DFT results

With SCAN+rVV10, we obtain for NbVAu8 in Cmmm a net spin moment of 0.10 μB per atom.